DFT results

crystal; system; functional; remark; result
C_i near the SiO2/Si3N4 interface; 1.3 Å into the amorphous SiO2 from interface 2, bonded to 1 N + 1 O + 1 Si at charge +2, bonded to 1 O + 2 Si at charge -2; HSE06; "one site in one model; one charge is only metastable; the defect moves or rebonds away from this site; its depth differs with its charge; this method missed its lab check"; "(+1/0) charge transition level above the a-SiO2 VBM 1.75 eV; trap depth below the conduction band of amorphous SiO2, +1/0 transition 5.72 eV"
Si vacancy near the SiO2/SiC (4H) interface on the polar faces, structure model 3; SiO2/4H-SiC(0001) (Si-face), interface 1, depth 0.6 Å in the 4H-SiC, coordinated by 3 C + 1 O; HSE06; "one site in one model; the defect moves or rebonds away from this site; includes a wider rearrangement of the stack; its rebonding leaves an atom further out short of a bond; a broken-symmetry spin state; this method missed its lab check"; "(+1/0) charge transition level above the a-SiO2 VBM 4.37 eV; trap depth below the conduction band of amorphous SiO2, +1/0 transition 3.10 eV"
interstitial H near the SiO2/Si0.5Ge0.5(001) interface, with the Si0.5Ge0.5 strained to Si; distance to interface 1 = 0.6 Å, in a-SiO2, CN(Si) = 1 at q = +1, CN(Si) = 1 at q = -1; HSE06; "one site in one model; includes a wider rearrangement of the stack; its rebonding leaves an atom further out short of a bond; this method missed its lab check"; "(0/-1) charge transition level above the a-SiO2 VBM 4.72 eV; trap depth below the conduction band of amorphous SiO2, 0/-1 transition 2.75 eV"
O_i near the m-HfO2(001)/a-SiO2 interface; 0.3 Å into the monoclinic HfO2 from interface 2, bonded to 2 O at charge +2, bonded to 2 Hf + 1 Si at charge -2; HSE06; "one site in one model; a metastable level; this method missed its lab check"; "(-1/-2) charge transition level above the a-SiO2 VBM 2.82 eV; trap depth below the conduction band of amorphous SiO2, -1/-2 transition 4.65 eV"